First-principles data

r2SCAN meta-GGA run on O/bcc-W(110) (15.8 atoms nm⁻², randomly deposited, then annealed), mean of 2 samples, 114 Å² surface cell (remark: not checked against measurements) finished: fraction of reflected electrons that keep their in-plane wavevector = 0.49, fraction of electrons reflected into another band = 0.31
r2SCAN meta-GGA run on (010) face of MnP-type PdSi with an isolated Cl adatom in each surface cell, 137 Å² surface cell (remark: not checked against measurements) finished: fraction of reflected electrons that keep their in-plane wavevector = 0.75, fraction of electrons reflected into another band = 0.42